Task: estimate the r2SCAN+rVV10 result for a lone O atom on a substrate-free monolayer of hexagonal BN with one vacant N site (the relaxed defect's two sides differ, and one is called the upper) (remark: barely checked against measurements).
Answer: E_b (most stable site, vs. free atom, positive when bound) 9.36 eV, energy relative to ½ O2 (at its deepest site) -6.56 eV and energy relative to an adatom on the pristine sheet (at its deepest site) -7.82 eV

Q: What does rev-vdW-DF2 on r2SCAN+rVV10 geometries give for single Au atom on unsupported graphene with a six-carbon pore, one hexagon in size, whose 6 pore-edge atoms are substituted by O (remark: the same calculation in r2SCAN+rVV10 missed its lab check)?
A: The E_b at the lowest-energy site, relative to the free atom (positive = bound) is 0.57 eV and the most favourable site energy, adatom on the perfect sheet taken as zero is -0.19 eV.